Relaxed structures from a DFT study of these cases:
- an As vacancy with added F near the interface of Al2O3 on As-terminated In0.5Ga0.5As(001)
- an As vacancy near the interface of Al2O3 on As-terminated In0.5Ga0.5As(001)

They can include metastable forms and reference structures, such as a clean host or a free molecule. Learned potentials proposed many of the starting structures, and made any amorphous part.

A periodic cell (Al58As55FGa24H4In24O81), relaxed in r2SCAN:
247
Lattice="11.849 0 0 0 11.7451 0 -0.5169 -0.4714 31.2563" pbc="T T T"
As 0.92 0.758 0.232
As 7.933 2.074 0.229
As 4.148 4.74 0.226
As 8.118 7.77 0.256
As 10.69 4.92 0.418
H 5.261 5.766 0.378
As 0.716 6.582 0.512
As 3.471 9.391 0.647
As 9.605 9.731 0.636
In 11.822 2.809 1.555
In 5.8 8.762 1.563
Ga 2.659 11.515 1.609
In 5.737 2.985 1.705
Ga 8.533 0.043 1.753
Ga 2.648 5.772 1.925
Ga 9.02 6 1.871
In 11.704 8.679 1.905
As 4.112 1.355 3.024
As 10.097 1.446 3.103
As 7.409 4.472 3.117
As 4.205 7.247 3.201
As 7.26 10.224 3.214
As 1.428 4.169 3.301
As 1.414 10.198 3.323
As 10.149 7.346 3.527
Ga 8.711 2.892 4.585
In 5.673 -0.02 4.653
In 11.609 -0.043 4.677
Ga 2.858 2.788 4.687
In 5.742 5.78 4.707
Ga 2.829 8.704 4.694
In 11.738 5.705 4.788
Ga 8.668 8.822 4.778
As 1.427 1.381 6.149
As 7.337 1.433 6.085
As 4.177 4.273 6.168
As 10.035 4.299 6.171
As 1.469 7.254 6.177
As 7.3 7.305 6.174
As 4.144 10.222 6.162
As 10.055 10.265 6.202
Ga 2.776 -0.075 7.632
Ga 8.693 -0.003 7.611
In 5.775 2.847 7.65
In 11.683 2.866 7.636
Ga 2.81 5.774 7.614
Ga 8.689 5.833 7.611
In 11.684 8.745 7.615
In 5.738 8.778 7.673
As 4.153 1.389 9.107
As 10.059 1.421 9.099
As 1.419 4.366 9.099
As 7.325 4.38 9.093
As 4.143 7.246 9.082
As 10.056 7.3 9.08
As 1.416 10.223 9.099
As 7.365 10.27 9.096
Ga 2.786 2.886 10.548
Ga 8.701 2.923 10.534
Ga 2.78 8.716 10.526
In -0.175 -0.036 10.569
In 5.785 -0.034 10.6
In 5.71 5.808 10.603
In 11.643 5.838 10.564
Ga 8.726 8.803 10.572
As 1.404 1.469 12.015
As 7.343 1.52 12.049
As 10.051 4.348 12.02
As 1.356 7.341 12.023
As 7.325 7.319 12.003
As 4.229 10.116 11.955
As 4.12 4.325 12.081
As 10.098 10.269 12.072
Ga 2.868 -0.094 13.261
Ga 2.659 5.808 13.449
Ga 8.662 5.833 13.435
Ga 8.773 0.103 13.483
In -0.203 2.938 13.549
In 5.746 2.913 13.634
In 5.79 8.731 13.597
In -0.163 8.822 13.607
As 4.071 1.29 14.851
As 4.045 7.201 14.909
As 9.981 7.271 14.918
As 1.581 10.368 14.868
As 7.434 10.373 14.887
As 1.351 4.419 15.049
As 10.16 1.449 15.105
As 7.327 4.503 15.065
Ga 2.372 2.453 16.311
Ga 2.929 8.888 16.317
Ga 8.917 9.007 16.335
In 5.642 -0.141 16.383
Ga 8.74 3.007 16.43
In 0.375 0.304 16.541
In 11.548 5.906 16.503
In 5.457 5.721 16.56
As 6.639 7.997 17.488
As 0.814 8.119 17.489
As 4.385 3.426 17.575
H 8.461 0.399 17.687
As 7.351 1.432 17.722
As 4.771 9.618 17.913
As 10.872 9.811 17.851
As 10.047 4.505 18.227
F 1.935 0.088 18.723
H 1.147 7.857 18.945
Al 3.004 3.893 19.366
O 9.562 -0.282 19.727
O 1.407 4.601 19.738
Al -0.134 3.642 19.826
O 6.904 5.836 19.794
O 0.037 1.83 19.857
Al 6.929 7.783 19.883
Al 8.666 5.659 19.956
Al 1.604 0.914 20.144
Al 7.452 1.701 20.154
O 6.943 9.535 20.228
O 4.461 0.275 20.34
O 2.74 2.359 20.395
O 8.798 7.433 20.377
Al 10.398 0.995 20.461
O 9.135 2.287 20.492
O 3.825 5.087 20.513
Al 8.305 10.62 20.513
Al 5.583 10.735 20.559
Al 4.455 1.9 20.73
O 6.059 2.729 20.68
Al 5.482 5.675 20.828
O 7.084 0.119 20.885
Al 2.136 5.776 21.003
O 5.45 7.437 21.056
O 2.633 7.451 21.391
O 1.151 -0.11 21.45
O 11.188 3.732 21.569
O 8.776 4.905 21.59
O 0.376 6.32 21.575
Al 9.845 8.196 21.649
O -0.302 8.833 21.843
O 9.136 9.827 21.864
Al 9.333 3.254 21.996
Al 4.149 8.242 21.993
O 4.721 9.961 21.997
O 10.492 0.699 22.252
O 4.341 2.635 22.448
Al 6.147 3.268 22.429
O 6.245 5.066 22.366
Al 1.081 7.778 22.374
Al 0.645 10.33 22.416
O 2 4.738 22.491
O 7.776 2.502 22.614
Al 0.185 4.916 22.6
Al 2.734 3.237 22.909
Al 7.924 5.838 22.897
O 9.276 7.113 22.973
O 1.931 9.32 23.037
Al 9.725 10.812 23.199
Al 11.426 1.802 23.301
O 1.247 2.426 23.348
Al 4.777 10.921 23.549
O 5.876 0.707 23.713
O 10.093 2.94 23.657
O 4.104 7.655 23.707
O 11.38 10.659 23.829
O 8.458 -0.025 23.993
Al 7.463 1.432 23.989
O 3.53 0.467 24.123
O 1.237 7.222 24.075
O 7.084 6.999 24.211
O 6.084 3.106 24.283
O 11.442 5.102 24.291
O 8.303 4.792 24.364
O 6.121 9.968 24.356
Al 4.64 1.874 24.456
O 9.037 9.384 24.518
Al 8.799 7.662 24.609
Al 2.582 8.497 24.556
O 3.249 3.266 24.666
Al 5.397 7.138 24.777
O 3.755 9.913 24.84
Al 9.95 4.237 24.878
Al 7.704 10.398 24.948
O -0.047 1.329 24.987
Al 6.673 4.571 25.091
Al 1.481 2.322 25.247
O 5.118 5.436 25.273
Al 0.808 6.018 25.308
Al -0.155 -0.353 25.398
Al 3.009 -0.355 25.669
O 7.884 1.62 25.786
Al 3.621 4.584 25.85
O 2.464 5.838 25.943
O 9.562 6.906 25.944
O 1.341 10.691 25.935
Al 5.309 9.803 25.977
O 2.45 1.248 26.288
O 4.938 1.914 26.268
O 0.951 3.628 26.256
O 5.327 8.045 26.308
O 2.226 8.38 26.315
O 9.851 3.403 26.43
O 10.3 -0.017 26.478
Al 9.512 1.612 26.588
O 7.097 10.219 26.585
O 6.812 4.038 26.743
Al 6.553 2.274 26.764
O 0.287 6.653 26.883
O 4.405 11.06 26.872
Al 10.581 7.487 27.23
O 11.135 9.192 27.252
Al 1.129 9.499 27.337
Al 3.486 1.984 27.548
O 3.506 3.804 27.471
Al 2.123 6.923 27.476
Al 1.083 3.614 27.995
Al 5.194 7.569 28.043
Al 10.608 10.761 27.987
O 3.824 6.471 28.237
Al 9.678 3.66 28.279
Al 6.747 4.796 28.343
Al 7.675 9.971 28.25
O 9.366 1.884 28.356
O 6.89 1.964 28.424
O 6.579 6.532 28.427
O 8.394 8.417 28.352
O 0.444 11.073 28.379
O 1.838 2.084 28.616
Al 4.737 11.166 28.641
O 11.33 4.051 28.694
O 1.662 5.244 28.713
O 1.761 8.391 28.659
O 9.034 11.066 28.715
O 8.455 4.86 28.756
O 10.33 6.709 28.828
O 4.685 9.106 28.778
O 4.444 1.286 28.907
Al 3.605 4.848 28.993
O 6.532 11.119 29.012
Al 8.431 6.82 29.094
Al 7.991 0.757 29.21
O 5.419 4.045 29.215
O 2.953 10.991 29.16
Al 1.531 0.412 29.346
Al -0.124 5.673 29.396
Al 3.041 9.232 29.581
Al 5.666 2.304 29.701
H 9.525 9.453 30.466

A periodic cell (Al58As55FGa24H4In24O81), relaxed in r2SCAN:
247
Lattice="11.849 0 0 0 11.7451 0 -0.5169 -0.4714 31.2563" pbc="T T T"
As 0.904 0.742 0.231
As 7.937 2.069 0.217
As 4.154 4.744 0.237
As 8.119 7.78 0.25
As 10.703 4.933 0.425
H 5.268 5.771 0.378
As 0.73 6.594 0.523
As 9.611 9.738 0.629
As 3.461 9.383 0.652
In -0.024 2.808 1.547
In 5.798 8.769 1.557
Ga 2.655 11.514 1.605
Ga 8.535 0.049 1.747
In 5.746 2.984 1.699
Ga 2.656 5.778 1.933
Ga 9.023 6.01 1.868
In 11.707 8.689 1.905
As 4.115 1.358 3.017
As 10.099 1.452 3.1
As 7.414 4.475 3.113
As 4.212 7.255 3.205
As 7.263 10.229 3.208
As 1.431 4.169 3.298
As 1.417 10.204 3.328
As 10.151 7.354 3.525
In 5.676 -0.015 4.647
Ga 8.716 2.898 4.582
In 11.612 -0.034 4.676
Ga 2.864 2.791 4.683
In 5.75 5.784 4.705
Ga 2.833 8.71 4.695
In 11.742 5.709 4.781
Ga 8.67 8.829 4.775
As 1.433 1.387 6.148
As 7.341 1.439 6.081
As 4.183 4.277 6.164
As 10.041 4.306 6.169
As 1.472 7.257 6.174
As 7.306 7.31 6.173
As 4.15 10.229 6.161
As 10.059 10.271 6.2
Ga 2.781 -0.067 7.63
Ga 8.697 0.004 7.607
In 5.781 2.853 7.646
In 11.69 2.873 7.633
Ga 2.816 5.779 7.61
Ga 8.695 5.84 7.609
In 11.689 8.751 7.61
In 5.745 8.784 7.67
As 4.159 1.398 9.106
As 10.065 1.429 9.095
As 1.426 4.373 9.097
As 7.331 4.387 9.089
As 4.148 7.253 9.078
As 10.063 7.309 9.078
As 1.421 10.229 9.096
As 7.371 10.277 9.093
Ga 2.793 2.895 10.547
Ga 8.708 2.931 10.53
Ga 2.787 8.723 10.522
In -0.168 -0.028 10.565
In 5.793 -0.025 10.596
In 5.717 5.815 10.598
In 11.651 5.846 10.56
Ga 8.733 8.812 10.57
As 4.236 10.124 11.949
As 1.411 1.477 12.012
As 7.35 1.528 12.047
As 10.059 4.356 12.015
As 1.364 7.35 12.021
As 7.332 7.327 12
As 4.128 4.335 12.081
As 10.106 10.278 12.071
Ga 2.878 -0.085 13.254
Ga 2.668 5.82 13.448
Ga 8.671 5.842 13.43
Ga 8.78 0.113 13.481
In -0.194 2.95 13.545
In 5.757 2.923 13.632
In 5.797 8.739 13.59
In -0.154 8.83 13.604
As 4.08 1.3 14.846
As 4.053 7.216 14.91
As 9.99 7.278 14.914
As 1.593 10.377 14.864
As 7.441 10.38 14.883
As 1.359 4.43 15.047
As 10.168 1.463 15.103
As 7.336 4.517 15.062
Ga 2.385 2.465 16.306
Ga 2.937 8.901 16.321
Ga 8.926 9.014 16.329
In 5.65 -0.136 16.375
Ga 8.749 3.024 16.428
In 0.387 0.317 16.528
In 11.56 5.919 16.502
In 5.467 5.737 16.557
As 6.652 8.004 17.5
As 0.82 8.135 17.49
As 4.398 3.443 17.563
H 8.466 0.41 17.687
As 7.355 1.445 17.712
As 10.877 9.827 17.835
As 4.786 9.628 17.919
As 10.059 4.531 18.236
F 1.929 0.074 18.709
H 1.147 7.876 18.948
Al 3.014 3.892 19.357
O 1.421 4.607 19.736
O 9.572 -0.281 19.754
O 0.039 1.849 19.815
Al -0.121 3.663 19.828
O 6.92 5.834 19.801
Al 6.934 7.776 19.899
Al 8.684 5.673 19.974
Al 1.597 0.913 20.122
Al 7.438 1.709 20.142
O 6.941 9.527 20.243
O 4.445 0.265 20.357
Al 10.391 1.048 20.403
O 2.74 2.349 20.363
O 8.793 7.448 20.42
O 9.116 2.316 20.473
O 3.835 5.08 20.509
Al 8.296 10.616 20.506
Al 5.571 10.725 20.552
Al 4.443 1.891 20.742
O 6.048 2.721 20.688
Al 5.492 5.658 20.826
O 7.078 0.12 20.862
Al 2.149 5.773 21.003
O 5.456 7.421 21.067
O 1.097 -0.108 21.418
O 2.634 7.451 21.386
O 11.217 3.698 21.588
O 8.79 4.896 21.597
O 0.383 6.304 21.574
Al 9.811 8.216 21.723
O -0.319 8.817 21.846
O 9.125 9.87 21.9
Al 9.327 3.244 22.015
Al 4.153 8.231 21.997
O 4.72 9.949 21.996
O 10.472 0.811 22.22
Al 6.146 3.243 22.443
O 6.248 5.042 22.36
Al 1.075 7.771 22.365
Al 0.639 10.317 22.393
O 4.333 2.63 22.452
O 2.023 4.752 22.5
O 7.779 2.467 22.623
Al 0.203 4.909 22.61
Al 2.753 3.26 22.942
Al 7.912 5.806 22.9
O 9.225 7.102 23.012
O 1.924 9.324 23.024
Al 9.768 11.041 23.041
Al 11.438 1.89 23.291
O 1.265 2.45 23.353
Al 4.783 10.91 23.55
O 5.877 0.7 23.712
O 10.092 2.984 23.682
O 4.091 7.644 23.71
O 11.34 10.692 23.765
O 8.469 -0.071 24.001
Al 7.468 1.4 24.003
O 3.531 0.459 24.127
O 1.232 7.235 24.071
O 6.073 3.108 24.291
O -0.384 5.105 24.296
O 7.046 6.896 24.283
O 8.292 4.759 24.351
O 6.125 9.953 24.351
Al 4.641 1.862 24.471
Al 2.574 8.502 24.55
O 3.25 3.25 24.69
Al 8.768 7.55 24.695
O 9.011 9.237 24.724
Al 5.355 7.113 24.807
O 3.753 9.905 24.831
Al 9.945 4.298 24.919
O -0.047 1.322 24.95
Al 7.729 10.323 24.953
Al 6.656 4.596 25.087
Al 1.48 2.301 25.258
O 5.075 5.416 25.298
Al 0.804 6.041 25.307
Al -0.178 -0.36 25.355
Al 2.996 -0.375 25.665
O 7.888 1.613 25.781
Al 3.597 4.563 25.878
O 1.313 10.666 25.896
O 2.446 5.823 25.95
O 9.594 6.698 25.955
Al 5.31 9.803 25.976
O 2.441 1.221 26.297
O 4.936 1.898 26.278
O 0.945 3.59 26.278
O 5.307 8.042 26.321
O 2.223 8.369 26.31
O 9.847 3.403 26.444
O 10.306 -0.014 26.465
Al 9.514 1.612 26.587
O 7.061 10.238 26.589
O 6.807 4.042 26.738
Al 6.555 2.277 26.752
O 0.288 6.65 26.892
O 4.379 11.037 26.878
Al 10.561 7.443 27.23
O 11.116 9.156 27.235
Al 1.108 9.477 27.32
O 3.49 3.779 27.492
Al 2.113 6.913 27.482
Al 3.479 1.957 27.56
Al 1.074 3.587 28.013
Al 10.599 10.735 27.956
Al 5.178 7.559 28.053
O 3.81 6.454 28.241
Al 7.671 9.947 28.23
Al 9.669 3.648 28.286
Al 6.737 4.788 28.344
O 8.403 8.385 28.296
O 6.887 1.945 28.41
O 9.361 1.869 28.358
O 6.565 6.524 28.437
O 0.437 11.039 28.363
O 1.83 2.055 28.628
Al 4.732 11.142 28.647
O 11.322 4.029 28.712
O 1.651 5.22 28.73
O 1.75 8.38 28.653
O 9.029 11.043 28.693
O 8.443 4.848 28.767
O 10.327 6.688 28.842
O 4.672 9.092 28.794
O 4.443 1.263 28.914
Al 3.592 4.832 29.005
O 6.531 11.091 29.021
Al 8.427 6.806 29.094
Al 7.985 0.733 29.196
O 5.414 4.027 29.216
O 2.943 10.978 29.169
Al 1.515 0.382 29.342
Al -0.133 5.649 29.416
Al 3.023 9.221 29.583
Al 5.669 2.286 29.691
H 9.531 9.459 30.459

A periodic cell (Al58As55FGa24H4In24O81, charge +2), relaxed in r2SCAN:
247
Lattice="11.849 0 0 0 11.7451 0 -0.5169 -0.4714 31.2563" pbc="T T T"
As 0.907 0.747 0.238
As 7.951 2.078 0.234
As 4.162 4.752 0.253
As 8.124 7.78 0.264
As 10.733 4.96 0.433
H 5.277 5.779 0.38
As 0.76 6.622 0.535
As 9.617 9.741 0.635
As 3.478 9.396 0.66
In -0.005 2.822 1.542
In 5.816 8.78 1.554
Ga 2.668 11.528 1.602
Ga 8.547 0.057 1.748
In 5.754 2.996 1.703
Ga 2.673 5.795 1.943
Ga 9.038 6.021 1.873
In 11.717 8.707 1.909
As 4.126 1.371 3.02
As 10.115 1.464 3.095
As 7.431 4.482 3.112
As 4.23 7.272 3.208
As 7.277 10.236 3.211
As 1.446 4.181 3.299
As 1.431 10.217 3.328
As 10.167 7.365 3.53
In 5.688 -0.005 4.635
Ga 8.732 2.906 4.57
In 11.62 -0.025 4.663
Ga 2.882 2.807 4.676
In 5.768 5.796 4.692
Ga 2.848 8.724 4.685
In 11.757 5.718 4.771
Ga 8.683 8.84 4.768
As 1.445 1.398 6.134
As 7.355 1.446 6.074
As 4.203 4.298 6.164
As 10.055 4.316 6.161
As 1.488 7.268 6.166
As 7.321 7.318 6.168
As 4.163 10.243 6.156
As 10.069 10.282 6.2
Ga 2.792 -0.049 7.602
Ga 8.7 0.012 7.593
In 5.808 2.871 7.625
In 11.707 2.881 7.603
Ga 2.837 5.804 7.594
Ga 8.712 5.849 7.587
In 5.757 8.794 7.646
In 11.702 8.757 7.586
As 4.17 1.42 9.08
As 10.078 1.44 9.076
As 1.446 4.383 9.072
As 7.362 4.396 9.087
As 4.162 7.283 9.083
As 10.076 7.315 9.068
As 1.435 10.242 9.074
As 7.37 10.284 9.093
In -0.171 -0.035 10.518
Ga 2.827 2.928 10.507
Ga 8.744 2.939 10.509
In 11.664 5.835 10.515
Ga 2.803 8.77 10.503
Ga 8.735 8.807 10.538
In 5.771 -0.018 10.563
In 5.743 5.833 10.564
As 1.422 1.488 11.955
As 7.348 1.534 12.004
As 10.12 4.335 12.023
As 7.349 7.33 11.994
As 1.382 7.353 11.972
As 4.2 10.192 11.989
As 10.117 10.272 12.048
As 4.157 4.354 12.067
Ga 2.824 0.001 13.28
Ga 8.744 0.088 13.396
Ga 8.709 5.822 13.374
Ga 2.719 5.879 13.387
In -0.1 2.918 13.528
In -0.144 8.789 13.539
In 5.796 8.774 13.538
In 5.792 2.932 13.592
As 4.102 1.33 14.894
As 4.058 7.274 14.888
As 10.003 7.252 14.886
As 1.555 10.392 14.896
As 7.444 10.387 14.864
As 10.087 1.527 15.036
As 1.391 4.509 15.012
As 7.379 4.528 15.013
Ga 3.091 3.17 16.15
In 11.389 11.361 16.224
Ga 2.931 8.912 16.34
Ga 8.781 8.874 16.297
In 5.705 -0.108 16.392
Ga 8.69 3.048 16.49
In 5.628 5.909 16.473
In 11.526 5.89 16.519
As 0.815 8.055 17.532
As 6.669 8.075 17.544
H 8.487 0.398 17.73
As 4.804 3.759 17.695
As 7.37 1.43 17.772
F 1.939 2.791 17.945
As 4.782 9.669 17.912
As 10.707 9.553 17.957
As 10.022 4.507 18.222
H 1.114 7.805 18.995
Al 2.898 3.819 19.162
O 1.395 4.629 19.73
O 0.039 1.843 19.813
Al -0.137 3.689 19.803
O 6.885 5.844 19.788
O 9.579 11.413 19.802
Al 6.924 7.773 19.943
Al 8.634 5.63 19.969
Al 7.443 1.7 20.218
O 4.456 0.276 20.315
O 6.94 9.53 20.275
Al 1.527 1.117 20.402
O 2.774 2.353 20.375
O 8.793 7.403 20.383
Al 10.384 1.012 20.462
O 9.125 2.298 20.462
O 3.801 5.032 20.475
Al 8.306 10.606 20.608
Al 5.582 10.737 20.603
O 6.04 2.715 20.704
Al 4.457 1.886 20.801
Al 5.439 5.643 20.801
O 7.078 0.111 20.931
Al 2.167 5.744 20.987
O 5.433 7.418 21.057
O 1.197 -0.282 21.255
O 2.634 7.438 21.386
O 11.193 3.757 21.546
O 8.752 4.871 21.591
O 0.362 6.33 21.557
Al 9.846 8.119 21.662
O -0.328 8.807 21.844
O 9.113 9.741 21.93
Al 9.356 3.226 22.004
Al 4.142 8.226 22.007
O 4.709 9.956 22.014
O 10.648 0.867 22.188
O 6.223 5.049 22.347
Al 1.086 7.765 22.369
Al 0.596 10.307 22.387
O 4.324 2.627 22.482
Al 6.152 3.258 22.456
O 1.987 4.755 22.505
O 7.782 2.451 22.602
Al 0.169 4.945 22.596
Al 7.885 5.802 22.897
Al 2.753 3.295 22.978
O 9.253 7.073 23
O 1.894 9.327 23.035
Al 11.427 1.882 23.347
O 1.289 2.398 23.324
Al 9.644 10.501 23.405
Al 4.762 10.896 23.584
O 5.877 0.68 23.713
O 10.084 2.996 23.68
O 4.083 7.645 23.715
O 11.344 10.667 23.813
O 8.452 -0.12 24.005
Al 7.483 1.368 23.978
O 3.528 0.453 24.139
O 1.23 7.216 24.071
O 7.048 6.978 24.217
O 6.082 3.09 24.286
O 11.443 5.112 24.293
O 8.271 4.788 24.374
O 6.091 9.939 24.398
Al 4.647 1.851 24.479
Al 2.551 8.494 24.565
O 8.979 9.297 24.628
O 3.248 3.264 24.71
Al 8.752 7.557 24.657
Al 5.362 7.111 24.795
Al 9.933 4.289 24.916
O 3.728 9.896 24.853
O -0.035 1.352 25.001
Al 7.645 10.37 25.031
Al 6.657 4.542 25.123
Al 1.504 2.32 25.273
O 5.108 5.41 25.294
Al 0.812 6.013 25.316
Al -0.154 -0.331 25.391
Al 2.994 -0.369 25.689
O 7.884 1.582 25.773
Al 3.614 4.578 25.901
O 1.321 10.679 25.924
O 2.464 5.838 25.954
O 9.562 6.798 25.962
Al 5.258 9.765 26.02
O 2.45 1.233 26.306
O 4.939 1.89 26.281
O 0.954 3.627 26.267
O 5.293 8.008 26.326
O 2.201 8.37 26.322
O 9.832 3.4 26.44
O 10.287 -0.032 26.457
Al 9.508 1.605 26.592
O 7.042 10.181 26.645
Al 6.557 2.238 26.772
O 6.811 4.004 26.765
O 0.28 6.636 26.886
O 4.377 11.042 26.894
Al 10.57 7.446 27.249
O 11.109 9.161 27.24
Al 1.103 9.481 27.34
O 3.5 3.782 27.502
Al 2.102 6.91 27.497
Al 3.479 1.963 27.579
Al 1.069 3.597 28.011
Al 10.587 10.733 27.971
Al 5.176 7.538 28.067
Al 9.666 3.64 28.291
O 3.803 6.448 28.258
O 8.396 8.381 28.345
Al 7.653 9.931 28.301
O 6.885 1.917 28.427
O 9.361 1.861 28.358
Al 6.737 4.77 28.367
O 6.566 6.507 28.444
O 0.422 11.05 28.369
O 1.825 2.061 28.625
O 11.317 4.019 28.71
O 1.644 5.218 28.738
O 1.739 8.377 28.666
O 9.019 11.04 28.706
Al 4.724 11.143 28.669
O 8.444 4.835 28.782
O 10.325 6.677 28.849
O 4.668 9.085 28.782
O 4.438 1.261 28.929
Al 3.584 4.829 29.025
Al 8.428 6.792 29.114
O 6.518 11.085 29.062
Al 7.99 0.729 29.224
O 5.415 4.011 29.234
O 2.932 10.972 29.168
Al 1.509 0.388 29.348
Al -0.149 5.631 29.447
Al 3.02 9.215 29.588
Al 5.67 2.275 29.711
H 9.546 9.452 30.466

A periodic cell (Al58As55FGa24H4In24O81, charge +1, net moment 1 μB), relaxed in r2SCAN:
247
Lattice="11.849 0 0 0 11.7451 0 -0.5169 -0.4714 31.2563" pbc="T T T"
As 0.908 0.743 0.229
As 7.949 2.071 0.248
As 4.147 4.736 0.234
As 8.11 7.759 0.258
As 10.668 4.893 0.421
H 5.26 5.76 0.402
As 0.694 6.555 0.518
As 9.594 9.719 0.642
As 3.459 9.375 0.652
In 11.809 2.789 1.554
In 5.79 8.752 1.558
Ga 2.644 11.5 1.607
In 5.729 2.969 1.701
Ga 8.525 0.03 1.754
Ga 2.633 5.759 1.922
Ga 9.007 5.983 1.872
In 11.692 8.66 1.898
As 4.098 1.343 3.017
As 10.085 1.43 3.106
As 7.393 4.457 3.117
As 4.19 7.236 3.196
As 7.248 10.21 3.211
As 1.416 4.153 3.295
As 1.396 10.18 3.319
As 10.136 7.332 3.524
In 5.654 -0.036 4.638
Ga 8.695 2.876 4.576
In 11.586 -0.068 4.669
Ga 2.846 2.774 4.676
In 5.722 5.764 4.695
Ga 2.811 8.688 4.682
In 11.723 5.686 4.773
Ga 8.651 8.805 4.768
As 1.407 1.363 6.129
As 7.317 1.415 6.076
As 4.124 10.208 6.149
As 4.16 4.262 6.163
As 10.019 4.284 6.16
As 1.45 7.236 6.166
As 7.281 7.288 6.162
As 10.031 10.244 6.201
Ga 2.747 -0.089 7.603
Ga 8.66 -0.025 7.598
In 5.76 2.833 7.632
In 11.667 2.845 7.608
Ga 2.792 5.763 7.599
Ga 8.671 5.818 7.588
In 11.661 8.718 7.597
In 5.719 8.763 7.648
As 4.119 1.378 9.077
As 10.04 1.4 9.073
As 1.398 4.348 9.079
As 7.315 4.365 9.077
As 4.122 7.243 9.072
As 10.031 7.278 9.07
As 1.393 10.203 9.076
As 7.328 10.252 9.094
In 11.631 -0.079 10.533
Ga 2.768 2.875 10.513
Ga 8.694 2.901 10.499
In 11.615 5.803 10.536
Ga 2.756 8.713 10.505
In 5.715 -0.059 10.57
In 5.704 5.805 10.566
Ga 8.698 8.78 10.55
As 1.371 1.443 11.968
As 7.314 1.483 11.983
As 4.11 4.315 12.047
As 10.053 4.295 12.015
As 1.319 7.332 11.984
As 7.303 7.304 11.997
As 4.157 10.128 11.979
As 10.067 10.237 12.061
Ga 2.741 -0.108 13.279
Ga 8.718 0.074 13.434
Ga 2.672 5.841 13.366
Ga 8.66 5.797 13.385
In 11.617 2.82 13.532
In 5.786 2.915 13.551
In 5.759 8.741 13.565
In -0.179 8.803 13.592
As 4.125 1.237 14.796
As 3.998 7.228 14.878
As 9.974 7.214 14.88
As 1.46 10.4 14.947
As 7.412 10.351 14.884
As 1.291 4.442 14.96
As 7.324 4.498 15.033
As 10.071 1.403 15.091
Ga 3.022 3.049 15.914
Ga 2.877 8.908 16.301
Ga 8.805 8.865 16.314
In 5.667 -0.156 16.432
Ga 8.692 2.988 16.432
In 5.534 5.852 16.48
In 11.496 5.87 16.534
In -0.134 -0.074 16.713
As 0.79 8.021 17.524
As 6.601 8.032 17.521
As 4.581 3.62 17.614
H 8.45 0.399 17.736
As 7.339 1.433 17.779
As 4.703 9.617 17.91
As 10.673 9.496 17.964
As 10.028 4.472 18.246
F 2.002 0.254 18.582
H 1.119 7.726 18.974
Al 3.044 3.922 19.362
O 9.616 -0.275 19.73
O 1.438 4.608 19.726
Al -0.115 3.665 19.844
O 6.907 5.852 19.795
O 0.072 1.864 19.864
Al 6.944 7.799 19.911
Al 8.665 5.668 19.969
Al 1.635 0.93 20.068
Al 7.471 1.721 20.226
O 6.969 9.564 20.213
O 2.812 2.359 20.296
O 4.51 0.261 20.356
O 8.795 7.44 20.392
Al 10.442 1.012 20.47
O 9.165 2.297 20.504
O 3.849 5.096 20.516
Al 8.353 10.632 20.515
Al 5.645 10.754 20.638
O 6.042 2.73 20.699
Al 4.46 1.871 20.797
Al 5.497 5.698 20.843
O 7.139 0.126 20.938
Al 2.155 5.784 21.011
O 5.47 7.462 21.07
O 1.189 -0.147 21.338
O 2.66 7.456 21.397
O 11.202 3.764 21.58
O 8.778 4.916 21.6
O 0.401 6.334 21.572
Al 9.873 8.201 21.651
O -0.276 8.844 21.835
O 9.164 9.831 21.868
Al 9.353 3.272 22.007
Al 4.165 8.258 22.015
O 4.761 9.969 22.033
O 10.541 0.721 22.256
Al 6.147 3.287 22.446
O 6.252 5.082 22.374
Al 1.106 7.796 22.375
Al 0.679 10.35 22.385
O 4.324 2.644 22.47
O 2.01 4.745 22.497
O 7.78 2.51 22.599
Al 0.196 4.944 22.614
Al 7.937 5.855 22.913
Al 2.743 3.269 22.981
O 9.306 7.12 22.979
O 1.962 9.338 23.029
Al 9.75 10.803 23.216
Al 11.434 1.822 23.333
O 1.266 2.427 23.379
Al 4.798 10.93 23.584
O 5.891 0.724 23.707
O 10.099 2.961 23.669
O 4.123 7.662 23.722
O 11.421 10.678 23.815
O 8.485 -0.011 23.991
Al 7.482 1.442 23.988
O 3.55 0.474 24.147
O 1.252 7.241 24.075
O 7.106 7.031 24.203
O 6.096 3.116 24.287
O -0.389 5.118 24.305
O 8.31 4.805 24.377
O 6.151 9.994 24.383
Al 4.658 1.878 24.485
O 9.069 9.404 24.519
Al 8.824 7.68 24.611
Al 2.6 8.513 24.566
O 3.273 3.28 24.707
Al 5.422 7.15 24.79
Al 9.962 4.26 24.899
O 3.78 9.918 24.856
O -0.048 1.338 25.015
Al 7.738 10.421 24.97
Al 6.688 4.568 25.116
Al 1.486 2.318 25.288
O 5.144 5.449 25.29
Al 0.821 6.047 25.318
Al -0.139 -0.355 25.404
Al 3.03 -0.355 25.693
O 7.901 1.624 25.788
Al 3.644 4.603 25.883
O 9.583 6.914 25.942
O 1.36 10.691 25.936
O 2.473 5.844 25.95
Al 5.341 9.812 26.002
O 2.469 1.248 26.313
O 4.962 1.913 26.287
O 0.96 3.626 26.285
O 5.354 8.053 26.322
O 2.241 8.383 26.321
O 9.863 3.412 26.442
O 10.307 -0.024 26.48
Al 9.534 1.616 26.594
O 7.132 10.227 26.604
Al 6.577 2.266 26.787
O 6.825 4.031 26.762
O 0.297 6.665 26.895
O 4.428 11.063 26.891
Al 10.586 7.498 27.242
O 11.15 9.199 27.257
Al 1.143 9.501 27.344
O 3.528 3.809 27.492
Al 2.138 6.927 27.49
Al 3.505 1.989 27.573
Al 1.098 3.617 28.021
Al 10.628 10.768 27.996
Al 5.213 7.572 28.056
O 3.842 6.471 28.241
Al 9.696 3.66 28.297
Al 7.702 9.969 28.271
O 9.388 1.882 28.363
O 6.914 1.962 28.445
Al 6.763 4.796 28.36
O 6.596 6.532 28.433
O 8.421 8.413 28.353
O 0.467 11.079 28.376
O 1.86 2.089 28.639
O 11.347 4.055 28.715
O 1.677 5.256 28.721
O 1.775 8.394 28.665
O 9.059 11.066 28.736
Al 4.758 11.166 28.662
O 8.472 4.862 28.764
O 10.344 6.711 28.836
O 4.701 9.107 28.792
O 4.466 1.287 28.923
Al 3.626 4.853 29.012
O 6.554 11.114 29.03
Al 8.447 6.817 29.103
Al 8.015 0.755 29.23
O 5.439 4.046 29.237
O 2.972 10.995 29.177
Al 1.547 0.412 29.358
Al -0.104 5.685 29.394
Al 3.054 9.234 29.591
Al 5.686 2.305 29.72
H 9.512 9.446 30.473
